Computed values

Within PET-OMat-S (machine-learned potential), Sr2CuIn3 [Cm] is found to have a formation energy of -0.36 eV per atom. Within PBEsol on HSE06 bands+SOC, ordered KCaSb0.5As0.5 [P4mm] is found to have an electron mobility at 300 K (mean over directions) of 93.84 cm²/(V s), an electron mobility at 300 K (in the basal plane) of 99.36 cm²/(V s) and an electron mobility at 300 K (along c) of 82.79 cm²/(V s).